Computed values

## Ba₂NO₃P (Pnma), free holes
r²SCAN with spin–orbit coupling results
(S²σ/τ)_max at room temperature: 15 ×10¹⁰ W/(m K² s)
(S²σ/τ)_max at T = 600 K: 31 ×10¹⁰ W/(m K² s)
(S²σ/τ)_max at T = 900 K: 41 ×10¹⁰ W/(m K² s)

## CaHgO₂ (R3̄m), free holes
HSE06 with spin–orbit coupling results
maximum PF/τ at room temperature with a Seebeck coefficient of at least 100 μV/K in magnitude: 10 ×10¹⁰ W/(m K² s)

## ordered SnSe₀.₅S₁.₅ (Pm), free holes
HSE06 with spin–orbit coupling results
(S²σ/τ)_max at room temperature: 11 ×10¹⁰ W/(m K² s)
(S²σ/τ)_max at T = 600 K: 23 ×10¹⁰ W/(m K² s)
(S²σ/τ)_max at T = 900 K: 38 ×10¹⁰ W/(m K² s)

## Mg₃MoN₄ (C2/m), free holes
HSE06 with spin–orbit coupling results
(S²σ/τ)_max at room temperature: 4.5 ×10¹⁰ W/(m K² s)
(S²σ/τ)_max at T = 600 K: 12 ×10¹⁰ W/(m K² s)
(S²σ/τ)_max at T = 900 K: 21 ×10¹⁰ W/(m K² s)